DFT results

Compound  Space group  System  Method  Result
CaMg2N2  P-3m1  -  r2SCAN  average electron effective mass 0.26 mₑ
Sr2SiSe3S  P21  -  r2SCAN+rVV10  formation energy per atom -1.68 eV/atom
RbNaBe2P2  P-3m1  temperature: 300  Boltzmann equation in r2SCAN  κl,avg (300 K, phonon BTE, r2SCAN) 8.98 W m⁻¹ K⁻¹; mode-averaged phonon linewidth normalized by frequency at room temperature with the r2SCAN meta-GGA 1.7 %; off-diagonal share of the lattice thermal conductivity at room temperature from r2SCAN Boltzmann transport 1 %
PbSb2O6-type SrSb2O6  P-31m  -  r2SCAN  magnetization M 0.00 μ_B/atom
Ba2OsH6  Fm-3m  -  r2SCAN+D3  calculated energy gap 2.26 eV
ZnAl3  Pm-3m  wavelength: 200, thickness: 10  r2SCAN  smallest principal plasma frequency ħω_p 11.86 eV; reflectance at 200 nm 91 %; localized surface plasmon resonance quality factor −ε1/ε2 at 200 nm 7.41; L* colour parameter 94; a* -1; b* (yellowness/blueness) -2
K3NbSe4  I-43m  -  HSE06  magnetization M 0.00 μ_B/atom
Ga3Si5P2  I-4m2  -  PBEsol, quasi-harmonic to first order  mean linear thermal expansivity at room temperature calculated with the PBEsol functional 3.3 ppm/°C; PBEsol mean coefficient of linear thermal expansion (CLTE) between 300 and 1000 K 4.3 ppm/°C; Grüneisen γ (PBEsol, 300 K) 0.47; PBEsol temperature derivative of pressure at constant volume at room temperature 0.82 MPa/K